Calculated properties

hexagonal ordered GaTe0.5Se0.5 (P-6m2), 4 GPa | PBE+D3(BJ) | ΔV/V_0 -9.458 %
W2MoReS8 (P3m1), at 2 GPa | PBE+D3(BJ) | ΔV/V_0 -3.318 %
MnCdTe2 (R3m), at 2 GPa | GGA-PBEsol (remark: not the ground state) | ΔV/V_0 -4.220 %
tetragonal ScAlO3 (I4/mcm), 16 GPa | GGA-PBEsol | ΔV/V_0 -6.474 %
trigonal CdZn5O6 (P3m1), 16 GPa | GGA-PBE | ΔV/V_0 -10.05 %
tetragonal SrBi2Ta2O9 (I4/mmm), 6 GPa | r²SCAN | ΔV/V_0 -4.197 %
trigonal Ge5Si (P3m1), 0.5 GPa | GGA-PBEsol | ΔV/V_0 -0.669 %
rhombohedral EuCO3 (R3m), 12 GPa | GGA-PBE | ΔV/V_0 -16.73 %
trigonal AgSbSe2 (P3m1), 4 GPa | GGA-PBEsol | ΔV/V_0 -7.914 %
NaLiTa2S6 (R32), at 20 GPa | GGA-PBEsol | ΔV/V_0 -16.58 %
BaPbV2Se6 (P-6m2), at 4 GPa | GGA-PBE | ΔV/V_0 -7.749 %
LiBi (P4/mmm), at 1 GPa | GGA-PBEsol | ΔV/V_0 -2.478 %
trigonal ordered InAs0.5Sb0.5 (P3m1), 1.5 GPa | r²SCAN | ΔV/V_0 -2.836 %
K2NiF4-type Ca2GeO4, 5 GPa | GGA-PBEsol | ΔV/V_0 -3.121 %
rhombohedral CuSbS2 (R3m), 8 GPa | r²SCAN | ΔV/V_0 -11.51 %
tetragonal Sr2RhO4 (I4/mmm), 5 GPa | GGA-PBEsol | ΔV/V_0 -3.232 %
LiCl (P63mc), at 3 GPa | GGA-PBE | ΔV/V_0 -9.416 %
rhombohedral CdHgSSe (R3m), 4 GPa | GGA-PBEsol | ΔV/V_0 -5.989 %
tetragonal Cd3F2Br4 (I4/mmm), 3 GPa | GGA-PBE | ΔV/V_0 -8.844 %
hexagonal Zr5CuPb3 (P63/mcm), 1 GPa | GGA-PBE | ΔV/V_0 -0.954 %
In2PAs (P-4m2), at 4 GPa | GGA-PBE | ΔV/V_0 -6.309 %
Zr4Al3C6 (P63/mmc), at 5 GPa | r²SCAN | ΔV/V_0 -2.261 %
trigonal Cu2MgSiO4 (P-3m1), 9 GPa | GGA-PBE | ΔV/V_0 -6.273 %
rhombohedral Hf2Ti2C3N (R3m), 12 GPa | GGA-PBE | ΔV/V_0 -4.383 %